| formula | space group | functional | V/N [A^3/atom] |
|---|---|---|---|
| orthorhombic YTi2Ir2 | Fmmm, No. 69 | HISS | 19.0 |